DFT results

crystal	system	theory	remark	frozen-geometry removal energy E_rem of neutral GeH₂ [eV]
Si₀.₅Ge₀.₅(100)-(2×1):H surface (initially one H per dimer atom) with HF added at a coverage of 1.6 nm⁻²	recoil ejection of GeH2 from the surface, kick along the outward normal to the group GeH2 as a whole, which has 1 Ge-Ge and 1 Ge-Si bonds to the surface and whose Ge lies 1.34 Å below the highest atom, 1.22 nm² cell at 0 K	RPBE on r2SCAN geometries	not checked against measurements	3.49